Calculated properties

Compound, Symmetry, Case, Method, Remark, CBM depth below vacuum [eV], measured
InGaS2, R3m, "sheet, 4 layers", PBE+D3(BJ), doubtful, 5.51, -
zinc-blende CdTe(110) surface, "F-43m, No. 216", t_film = 13.8 Å, DFT-PBE, -, 3.90, CdTe (F-43m): electron affinity 4.28 eV (p-type)
SnZnSe2, R3m, "sheet, 2 layers", DFT (LDA), doubtful, 5.94, -
lead tin sulfide (PbSnS2), "Amm2, No. 38", "(010)-oriented surface, t_film = 10.2 Å", DFT-PBEsol, -, 3.99, -